{"compound": "orthorhombic LaNaO7Ta2", "space_group": "Imma", "method": "DFT (PBEsol)", "magnetization M [μB per atom]": 0.00}
{"compound": "Sr5Nb2O10", "space_group": "C2", "method": "r²SCAN+rVV10", "B0 [GPa]": 103}